We ran r²SCAN ΔSCF on r²SCAN+rVV10 geometries on a Ta atom (in C8H24N4Ta; bonded to 4 N, and to 2 Ru and 2 Al of the surface) of reacted Ta(NMe2)5 (split into C8H24N4Ta (on Al and Ru), C2H5N (on Al and Ru) and H (on Ru)) on bare RuAl(110) (coverage 1.00 per nm²) (remark: not checked against measurements; other products may be lower; less sure for a transition metal in a compound) and found that its core-level Ta 4f7/2 binding-energy shift (relative to Ta bonded to 5 N in gaseous Ta(NMe2)5, after adding the adsorbate-free surface's work function) is -0.67 eV, its initial-state part of the Ta 4f7/2 shift (relative to Ta bonded to 5 N in gaseous Ta(NMe2)5, after adding the adsorbate-free surface's work function) is 1.69 eV and its final-state (screening) part of the Ta 4f7/2 shift (relative to Ta bonded to 5 N in gaseous Ta(NMe2)5, after adding the adsorbate-free surface's work function) is -2.36 eV.
We ran r²SCAN ΔSCF on r²SCAN+rVV10 geometries on a Ta atom (bonded to 5 Cl, and to N of the surface) of intact adsorbed TaCl5 on β-Si3N4 (0001) with surface densities of 6.0 nm⁻² for NH2 and 6.0 nm⁻² for NH (coverage = 0.67/nm2) (remark: not checked against measurements; a bond of the surface opens; less sure, as electrons probably drifted into a level that the hole pulls down; less sure for a transition metal in a compound) and found that its Ta 4f7/2 XPS peak shift in binding energy, referenced to Ta with 5 bonded Cl neighbours in TaCl5 vapour is -3.95 eV and its Ta 4f7/2 core-level shift minus its initial-state part, relative to Ta bonded to 5 Cl in gas-phase TaCl5 is -1.36 eV.
When a surface Ta atom (bonded to 5 N, and to 2 C of the adsorbate; 0.6 Å below the adsorbate-free surface's top heavy atom) beside intact adsorbed aniline on clean c-TaN(100) with a distorted structure (coverage = 0.65/nm2) is calculated with r²SCAN ΔSCF on r²SCAN+rVV10 geometries (remark: its lab check passed, but had no case like this; the thin slab distorts; the surface is metastable, as it has a lower form; the slab is probably too thin, so it may be 0.4 eV off), the ΔBE(Ta 4f7/2) vs. the substrate peak is -0.20 eV, the Ta 4f7/2 initial-state shift vs. the substrate line is -0.29 eV and the Ta 4f7/2 final-state shift vs. the substrate line is 0.09 eV.
When a Ta atom (in Cl3H3HfO4Ta; bonded to 4 O, and to O of the surface) of the adsorbed product of the step Ta-O-H* + HfCl4 → Ta-O-HfCl3* + HCl (earlier: TaCl5 binds at O-H and loses Cl as HCl, then H2O replaces the grafted group's Cl with OH, releasing HCl (four times)) on OH-terminated α-cristobalite SiO2(101) bearing 4.9 single Si–OH groups per square nanometer (coverage = 0.61/nm2) is calculated with r²SCAN ΔSCF on r²SCAN+rVV10 geometries (remark: not checked against measurements; the product may have lower forms; less sure for a transition metal in a compound), the Ta 4f7/2 XPS peak shift in binding energy, referenced to Ta with 5 bonded Cl neighbours in TaCl5 vapour is -1.17 eV, the ΔBE_initial(Ta 4f7/2) vs. Ta bonded to 5 Cl in TaCl5(g) is -1.03 eV and the Ta 4f7/2 core-level shift minus its initial-state part, relative to Ta bonded to 5 Cl in gas-phase TaCl5 is -0.14 eV.
We ran RPBE ΔSCF on r²SCAN+rVV10 geometries on a Ta atom (bonded to 5 I) of gaseous tantalum pentaiodide (TaI5) (molecule in vacuo) (remark: its lab check passed, but lacked some of these elements; less sure for a transition metal in a compound) and found that its Ta 4f7/2 XPS peak shift in binding energy, referenced to Ta with 5 bonded Cl neighbours in TaCl5 vapour is -1.57 eV.
We ran HSE06 ΔSCF on r²SCAN+rVV10 geometries on a Ta atom (bonded to 5 N, and to O of the surface) of intact adsorbed Ta(NMe2)5 on clean amorphous InGaZnO4 (coverage = 0.86/nm2) (remark: not checked against measurements; one small patch, and a learned potential made the glass; partly dissociated, with a bond stretched by over 18%; at best metastable, as a reacted form is lower; a bond of the surface opens; less sure for a transition metal in a compound) and found that its core-level Ta 4f7/2 binding-energy shift (relative to Ta bonded to 5 N in gaseous Ta(NMe2)5) is 1.35 eV.
We ran r²SCAN ΔSCF on r²SCAN+rVV10 geometries on a Ta atom (bonded to 5 F and H) of intact adsorbed TaF5 on dimerized Si(100) (2×1) with a monolayer of H, one on each dimer atom (coverage = 0.85/nm2) (remark: not checked against measurements; less sure, as electrons probably drifted into a level that the hole pulls down; less sure for a transition metal in a compound) and found that its Ta 4f7/2 XPS peak shift in binding energy, referenced to Ta with 5 bonded F neighbours in TaF5 vapour is -2.72 eV and its Ta 4f7/2 core-level shift minus its initial-state part, relative to Ta bonded to 5 F in gas-phase TaF5 is -2.15 eV.
When a Ta atom (in C8H24N4Ta; bonded to 4 N, and to 2 Si of the surface) of reacted Ta(NMe2)5 (split into C8H24N4Ta (on Si and Ti) and C2H6N (on Ti)) on bare C54-phase TiSi2(001) (coverage = 0.64/nm2) is calculated with RPBE ΔSCF on r²SCAN+rVV10 geometries (remark: not checked against measurements; the thin slab distorts; the surface is metastable, as it has a lower form; other products may be lower; less sure for a transition metal in a compound), the core-level Ta 4f7/2 binding-energy shift (relative to Ta bonded to 5 N in gaseous Ta(NMe2)5, after adding the adsorbate-free surface's work function) is -1.89 eV.
When a Ta atom (bonded to 5 O) of gaseous pentamethoxotantalum (Ta(OMe)5) (molecule in vacuo) is calculated with RPBE ΔSCF on r²SCAN+rVV10 geometries (remark: its lab check passed, but lacked some of these elements; less sure for a transition metal in a compound), the Ta 4f7/2 XPS peak shift in binding energy, referenced to Ta with 5 bonded Cl neighbours in TaCl5 vapour is -2.38 eV.
When a Ta atom (bonded to 5 N, and to 4 Mo of the surface) of intact adsorbed Ta(NMe2)5 on clean (110) surface of molybdenum (coverage = 0.89/nm2) is calculated with RPBE ΔSCF on r²SCAN+rVV10 geometries (remark: not checked against measurements; partly dissociated, with a bond stretched by over 18%; at best metastable, as a reacted form is lower; less sure for a transition metal in a compound), the core-level Ta 4f7/2 binding-energy shift (relative to Ta bonded to 5 N in gaseous Ta(NMe2)5, after adding the adsorbate-free surface's work function) is -0.93 eV.
When a Ta atom (bonded to 5 F, and to 3 O of the surface) of intact adsorbed TaF5 on amorphous Al2O3 with 7.2 OH per nm² (coverage 0.90 per nm²) is calculated with HSE06 ΔSCF on r²SCAN+rVV10 geometries (remark: not checked against measurements; one small patch, and a learned potential made the glass; the surface is metastable, as it has a lower form; a bond of the surface opens; less sure for a transition metal in a compound), the Ta 4f7/2 XPS peak shift in binding energy, referenced to Ta with 5 bonded F neighbours in TaF5 vapour is -3.31 eV.
When a Ta atom (in C8H24N4Ta; bonded to 4 N, and to 3 Ru of the surface) of the adsorbed product of the step Ta(NMe2)5 → Ta(NMe2)4* + NMe2* on bare Ru(0001) (coverage 0.99 per nm²) is calculated with RPBE ΔSCF on r²SCAN+rVV10 geometries (remark: not checked against measurements; the product may have lower forms; less sure for a transition metal in a compound), the core-level Ta 4f7/2 binding-energy shift (relative to Ta bonded to 5 N in gaseous Ta(NMe2)5, after adding the adsorbate-free surface's work function) is -0.38 eV.
We ran r²SCAN ΔSCF on r²SCAN+rVV10 geometries on a Ta atom (bonded to 5 N, and to N of the surface) of intact adsorbed Ta(NMe2)5 on bare TiN(100) (coverage 0.86 per nm²) (remark: not checked against measurements; less sure for a transition metal in a compound) and found that its core-level Ta 4f7/2 binding-energy shift (relative to Ta bonded to 5 N in gaseous Ta(NMe2)5, after adding the adsorbate-free surface's work function) is -2.23 eV, its initial-state part of the Ta 4f7/2 shift (relative to Ta bonded to 5 N in gaseous Ta(NMe2)5, after adding the adsorbate-free surface's work function) is 0.67 eV and its final-state (screening) part of the Ta 4f7/2 shift (relative to Ta bonded to 5 N in gaseous Ta(NMe2)5, after adding the adsorbate-free surface's work function) is -2.90 eV.
We ran RPBE ΔSCF on r²SCAN+rVV10 geometries on a Ta atom (bonded to 5 N) of intact adsorbed Ta(NMe2)5 on O-covered Ir(111) (0.25 ML, fcc sites, 2×2) (coverage = 0.98/nm2) (remark: not checked against measurements; at best metastable, as a reacted form is lower; less sure for a transition metal in a compound) and found that its core-level Ta 4f7/2 binding-energy shift (relative to Ta bonded to 5 N in gaseous Ta(NMe2)5, after adding the adsorbate-free surface's work function) is 0.62 eV.
When a Ta atom (bonded to 5 F, and to Ni of the surface) of intact adsorbed TaF5 on bare NiAl (110) substrate (coverage = 1.08/nm2) is calculated with RPBE ΔSCF on r²SCAN+rVV10 geometries (remark: not checked against measurements; less sure for a transition metal in a compound), the Ta 4f7/2 binding energy shift relative to Ta bonded to 5 F in gas-phase TaF5, with the work function of the adsorbate-free surface added is -5.18 eV.
We ran RPBE ΔSCF on r²SCAN+rVV10 geometries on a Ta atom (bonded to 5 O) of gaseous pentaethoxotantalum (Ta(OEt)5) (isolated molecule) (remark: its lab check passed, but lacked some of these elements; less sure for a transition metal in a compound) and found that its Ta 4f7/2 XPS peak shift in binding energy, referenced to Ta with 5 bonded Cl neighbours in TaCl5 vapour is -2.62 eV.
We ran RPBE ΔSCF on r²SCAN+rVV10 geometries on a Ta atom (bonded to 4 N) of gaseous (tert-butylimido)tris(diethylamido)tantalum (Ta(NtBu)(NEt2)3) (isolated molecule) (remark: its lab check passed, but lacked some of these elements; less sure for a transition metal in a compound) and found that its Ta 4f7/2 XPS peak shift in binding energy, referenced to Ta with 5 bonded Cl neighbours in TaCl5 vapour is -4.82 eV.
We ran r²SCAN ΔSCF on r²SCAN+rVV10 geometries on a Ta atom (bonded to 5 Cl, and to O of the surface) of intact adsorbed TaCl5 on hydroxylated monoclinic HfO2(-111), with 2.3 terminal OH and 2.3 bridging OH per nm² (coverage 0.76 per nm²) (remark: not checked against measurements; a bond of the surface opens; less sure, as electrons probably drifted into a level that the hole pulls down; less sure for a transition metal in a compound) and found that its Ta 4f7/2 XPS peak shift in binding energy, referenced to Ta with 5 bonded Cl neighbours in TaCl5 vapour is -1.90 eV and its Ta 4f7/2 core-level shift minus its initial-state part, relative to Ta bonded to 5 Cl in gas-phase TaCl5 is -1.26 eV.